Computed values

Calculations on a neutral Tl monovacancy in RbS5Tl (Cm) (relative to the pure elements, supercell of 28 atoms) with DFT-LDA (remark: doubtful: it includes the strain energy of another functional's geometry) yield a formation energy E_f of 1.24 eV. Calculations on a neutral B monovacancy (4-fold site) in B3Ir (P63/mmc) (32 atoms/cell) with r2SCAN meta-GGA yield a density of states within about 0.4 eV of the Fermi energy of 0.414 states/eV per atom. With DFT-LDA, we obtain for Ca replacing Ru in FeSi-type RuSi (1 in every 16 substituted) (remark: doubtful: it includes the strain energy of another functional's geometry) an energy of substitution of 2.18 eV. With GGA-PBEsol, we obtain for Bi replacing Sb in ordered MnAs0.5Sb0.5 (P-6m2) (Bi doping level: 11.1%) a density of states within about 0.4 eV of the Fermi energy of 0.748 states/eV per atom, an electron spin polarization in an energy window around EF of -28.37 %, a net spin magnetisation per cell of 49.14 Bohr magnetons and a max. atomic spin moment ms of 2.816 Bohr magnetons. With r2SCAN meta-GGA, we obtain for CoNbSi2Ta (Imm2) a crystallographic density Dx of 9.280 g/cm3, an average nearest-neighbor distance of 2.399 Å, an avg. distance from Nb to its 15 NNs of 2.901 Å and an avg. distance from Ta to its 15 NNs of 2.901 Å. Calculations on Nb substituting for Ta (site 5 of 5) in Ta5WTiC7 (R3m) (20% Nb) with vdW-DF-cx yield a density of states within about 0.4 eV of the Fermi energy of 0.340 states/eV per atom. With HSE06 hybrid DFT, we obtain for the (101) surface of Pt2AgZn2 (P4/mbm) (10.5 Å film) a calculated band gap of 0.00 eV. Calculations on a neutral Au self-interstitial in Au2Ge3Sr2 (P21/m) (28 atoms/cell) with r2SCAN meta-GGA yield a maximum atomic displacement in the host lattice of 1.054 Å. With r2SCAN meta-GGA, we obtain for Ag2F8PdSn (110) (P-1) (film thickness 7.5 Å) a surface energy of 0.13 J/m^2. Calculations on S replacing P (site 1 of 2) in hexagonal PZr (1 in every 16 substituted) with TM yield a density of states within about 0.4 eV of the Fermi energy of 0.323 states/eV per atom. Calculations on Y substituting for Sc (site 1 of 4) in Sc7InN8 (P4/mmm) (3.57% Y) with r2SCAN meta-GGA yield a calculated largest energy gap near the Fermi level of 0.467 eV and a calculated HOMO-LUMO gap of 0.467 eV. Calculations on a neutral Te-on-Se antisite defect (site 4 of 5) in Se5TeZn6 (Cm) (relative to the pure elements, supercell of 36 atoms) with r2SCAN+D4+SOC (remark: doubtful: it includes the strain energy of another functional's geometry) yield a formation energy E_f of 0.61 eV. With N12, we obtain for Cd replacing Ga in ordered Ga0.5Al0.5Sb (Pca21) (1 in every 8 substituted) a calculated HOMO-LUMO gap of 0.000 eV. With r2SCAN meta-GGA, we obtain for Al9Nb2Ta (110) (C2/m) (film thickness 10.5 Å) a density of states within about 0.2 eV of the Fermi energy of 0.332 states/eV per atom. Calculations on AsCdPSn (I212121) with r2SCAN meta-GGA yield a density of states within about 0.4 eV of the Fermi energy of 0.067 states/eV per atom and an energy of mixing ΔE_mix (reference states: CdSnAs2 and CdSnP2, both in space group P-4m2) of 1.840 meV per atom. Calculations on Si substituting for Sb in Pt5SnSb (P4/mmm) (1 in 4) with WC yield a density of states within about 0.4 eV of the Fermi energy of 0.348 states/eV per atom. With DFT-LDA, we obtain for Bi2MgO6 (001) (P42/mnm) (film thickness 9.8 Å) an electron affinity of 6.70 eV. With HSEsol, we obtain for a thin (010)-oriented layer of Co2LaZn5 (approximately 7 Å thick, indexed in the ordered unit cell, with Ga on the outermost Zn sites) (remark: doubtful) a density of states within about 0.2 eV of the Fermi energy of 0.423 states/eV per atom. With r2SCAN meta-GGA, we obtain for Ge substituting for Sb (site 2 of 4) in In3Al2PSb4 (R3m) (1 in 16) a length of lattice vector a of 4.409 Å, a c of 54.35 Å, a ⟨dNN⟩ (dopant site, 4-fold coordination) of 2.605 Å and a ΔV/V (per-atom volumes) of -1.163 %. Calculations on MgHfPt2Sb2 (I-42d) with DFT-LDA (remark: doubtful: it includes the strain energy of another functional's geometry) yield an E_f of -0.86 eV per atom. Calculations on Al5As3Sb2 (Imm2) with PBEsol+D3 (remark: doubtful: it includes the strain energy of another functional's geometry) yield an E_f of -0.28 eV per atom. With HSE06 hybrid DFT, we obtain for neutral interstitial Cu in GeIn2O6Zn (R3) (40 atoms/cell) a calculated largest energy gap near the Fermi level of 1.838 eV and a calculated HOMO-LUMO gap of 0.000 eV. With r2SCAN meta-GGA, we obtain for CuOSZn (P3m1) (remark: doubtful: it includes the strain energy of another functional's geometry) an E_f of -0.84 eV per atom. With HSE06 hybrid DFT, we obtain for N replacing O (site 1 of 3) in O3SiZn (R3m) (N doping level: 16.7%) a length of lattice vector a of 3.136 Å, a c of 16.73 Å, a ⟨dNN⟩ (dopant site, 3-fold coordination) of 1.811 Å and a ΔV/V (per-atom volumes) of 1.035 %. With SOGGA, we obtain for SnTi5 (100) (Cmmm) (film thickness 6.0 Å) a density of states within about 0.2 eV of the Fermi energy of 1.503 states/eV per atom. Calculations on Hf6MnZn5 (001) (Immm) (film thickness 20.5 Å) with r2SCAN+rVV10 yield a density of states within about 0.2 eV of the Fermi energy of 0.575 states/eV per atom. Calculations on a neutral Co vacancy in Co2PtNi2Al3 (Cmmm) (32-atom cell) with GGA-PBEsol yield a density of states within about 0.4 eV of the Fermi energy of 0.793 states/eV per atom, an electron spin polarization in an energy window around EF of -5.49 %, a net spin magnetisation per cell of 1.407 Bohr magnetons and a max. atomic spin moment ms of 0.483 Bohr magnetons. Calculations on P replacing As in AsSn2Te (R3m) (1 in every 7 substituted) with PET-MAD-S 1.6 (machine-learned potential) yield an energy of substitution of 0.16 eV. Calculations on Ag substituting for Ti in Ruddlesden–Popper Sr3Ti2O7 (I4/mmm) (25% Ag) with GGA-PBEsol (remark: doubtful) yield a net spin magnetisation per cell of 0.188 Bohr magnetons and a max. atomic spin moment ms of 0.064 Bohr magnetons. Calculations on B2Ta3 (P4/mbm) with vdW-DF3-opt1 yield a density of states within about 0.4 eV of the Fermi energy of 0.292 states/eV per atom. With GGA-PBEsol, we obtain for Bi substituting for Sn in Ni6SnSe2 (Cm) (1 in 4) an energy of substitution of 1.54 eV. With DFT-LDA, we obtain for GePtZr2 (010) (P21/m) (film thickness 5.9 Å) (remark: doubtful: it includes the strain energy of another functional's geometry) a surface energy of 2.14 J/m^2.